[r²SCAN] Ti2GeSi3 in Pmmn, #59, dilute Ir solute: heat of solution of Ir = -0.83 eV, heat of solution of Ir at saturation = 0.86 eV, change of volume by one atom of Ir = 1.1 Å³
[r²SCAN] Ti2WRh9 in R3m, #160, dilute Ir solute: heat of solution of Ir = -0.52 eV, heat of solution of Ir at saturation = -0.03 eV, change of volume by one atom of Ir = 0.5 Å³
[r²SCAN] Mn3FeSi4 in R3, #146, dilute Ir solute: heat of solution of Ir = -1.26 eV, heat of solution of Ir at saturation = 0.27 eV, change of volume by one atom of Ir = 5.5 Å³
[r²SCAN] alpha-niobium hemicarbide in Pnma, #62, dilute Ir solute: heat of solution of Ir = 0.76 eV, heat of solution of Ir at saturation = 1.83 eV, change of volume by one atom of Ir = -4.9 Å³
[r²SCAN] Zr2Mo2C3 in C2/m, #12, dilute Ir solute: heat of solution of Ir = 0.69 eV, heat of solution of Ir at saturation = 1.32 eV, change of volume by one atom of Ir = -1.4 Å³
[r²SCAN] Ti4GeSi3 in P2_1/m, #11, dilute Ir solute: heat of solution of Ir = 0.23 eV, heat of solution of Ir at saturation = 1.86 eV, change of volume by one atom of Ir = 4.1 Å³
[r²SCAN] Ta4NbC4 in I4/m, #87, dilute Ir solute: heat of solution of Ir = 1.25 eV, heat of solution of Ir at saturation = 2.03 eV, change of volume by one atom of Ir = -1.4 Å³
[r²SCAN] Zr4GaC3 in P6_3/mmc, #194, dilute Ir solute: heat of solution of Ir = -0.09 eV, heat of solution of Ir at saturation = 1.24 eV, change of volume by one atom of Ir = -2.7 Å³
[r²SCAN] Zr2TiC3 in P-3m1, #164, dilute Ir solute: heat of solution of Ir = 1.53 eV, heat of solution of Ir at saturation = 2.00 eV, change of volume by one atom of Ir = 14.1 Å³